tetragonal gallium tantalate (space group I4<sub>1</sub>md); DFT (LDA) (remark: doubtful: it includes the strain energy of another functional's geometry); enthalpy of formation -2.7 eV/atom
Mg2Sc2Pt3 (space group R-3m); DFT-PBEsol; enthalpy of formation -1.0 eV/atom
hexagonal Cu<sub>2</sub>Ca<sub>2</sub>AsSb (space group P-6m2); DFT-PBEsol; enthalpy of formation -0.7 eV/atom
Na2ThP2 (space group P-3m1); DFT-PBEsol; enthalpy of formation -0.8 eV/atom
W5Ti3 (space group Pm); SG4 (remark: doubtful: it includes the strain energy of another functional's geometry); enthalpy of formation 0.1 eV/atom
orthorhombic CdRh<sub>2</sub>Pt (space group Cmmm); PET-MAD-S 1.6 (machine-learned potential); enthalpy of formation -0.1 eV/atom
orthorhombic Y<sub>2</sub>B<sub>3</sub>C (space group Imm2); PET-OMAD-S (machine-learned potential); enthalpy of formation -0.5 eV/atom
elpasolite ScNaCs<sub>2</sub>Br<sub>6</sub>; TM; enthalpy of formation -2.0 eV/atom